Simulation summary

r²SCAN+U run on Ba3Fe2RhO9 (P63mc) finished: Ba 5p PDOS per atom integrated over occupied states = 5.9, occupied Ba 5p band centre relative to the VBM = -10.68 eV, Fe 3d PDOS per atom integrated over occupied states = 5.7, occupied Fe 3d band centre relative to the VBM = -5.25 eV, Rh 4d PDOS per atom integrated over occupied states = 6.6, occupied Rh 4d band centre relative to the VBM = -4.72 eV